Calculated properties

Within HSE06, gallium incorporated on the silicon sublattice in beta-carborundum (3C polytype, charge 0, spin 1/2, about C3v symmetry, nucleus: Si with 4 C at 1.87 to 1.89 Å, 4.9 Å from the atom with the most spin, mean of 3 alike) (remark: the isotropic part lacks core polarization) is found to have a ²⁹Si principal hyperfine coupling constant (smallest in magnitude) of -0.59 MHz, a median-magnitude eigenvalue of A(²⁹Si) of 5.44 MHz and a largest-magnitude principal value of the ²⁹Si hyperfine tensor of 5.63 MHz.